Calculated properties

formula; system; theory; result
oxygen-deficient antipolar Pbca ZrO2 with cation fractions of 12.5% Y and 6.25% Ge compensated by vacancies at 3.12% of the oxygen positions; fully relaxed, single Zr26Y4Ge2O62 SQS; r²SCAN+rVV10; "mean atomic charge of Y from Bader analysis 2.26 e; mean atomic charge of Zr from Bader analysis 2.68 e; mean atomic charge of Ge from Bader analysis 2.48 e; mean atomic charge of O from Bader analysis -1.35 e"
yttrium and fluorine co-doped monoclinic Hf0.5Zr0.5O2 (P21/c) with cation-site and anion-site dopant fractions of 12.5% and 6.25% respectively; fully relaxed, single Hf14Zr14Y4O60F4 SQS; r²SCAN+rVV10; "mean atomic charge of Y from Bader analysis 2.25 e; mean atomic charge of Hf from Bader analysis 2.72 e; mean atomic charge of Zr from Bader analysis 2.68 e; mean atomic charge of O from Bader analysis -1.36 e; mean atomic charge of F from Bader analysis -0.81 e"